Computed values

With r2SCAN+rVV10//rev-vdW-DF2, we obtain for the surface reaction (CH₃)₂NNH₂_ads → CH₃N(CH₂)NH₂_ads + H_ads on single-crystal Ru(0001) (remark: not checked against measurements) a ΔE of reaction with adsorbates at infinite separation of -0.57 eV.